Simulation summary

Q: What does DD-PBE0 on HSE06 geometries give for a Ca_Zr center in m-ZrO2 (charge -1, spin 1/2, about C1 symmetry, nucleus: Zr with 7 O at 2.05 to 2.26 Å, 4.77 Å from the atom with the most spin) (remark: this charge is never the stable one; the isotropic part is numerically unsure by about 3 MHz; the isotropic part lacks core polarization)?
A: The isotropic ⁹¹Zr HFCC is -1.24 MHz.

Task: estimate the DD-PBE0 on HSE06 geometries result for the (W_Hf–La_Zr) defect complex in ZrHfO4 (space group No. 7) (polar orthorhombic phase, Hf and Zr in alternate (001) planes, charge -2, spin 3/2, about C1 symmetry, nucleus: Zr with 7 O at 2.05 to 2.22 Å, 3.48 Å from the atom with the most spin) (remark: hardly checked against measurements for such a metal; the isotropic part is numerically unsure by about 3 MHz; the isotropic part lacks core polarization).
Answer: isotropic ⁹¹Zr HFCC -4.96 MHz

Q: What does HSE06 give for W on Hf's site next to Zr on Hf's site in monoclinic HfO2 (space group P21/c) (charge 0, spin 1, about C1 symmetry, nucleus: Zr with 7 O at 2.04 to 2.27 Å, part of the defect, 3.91 Å from the atom with the most spin) (remark: hardly checked against measurements for such a metal; the isotropic part is numerically unsure by about 3 MHz; the isotropic part lacks core polarization)?
A: The isotropic ⁹¹Zr HFCC is 0.75 MHz.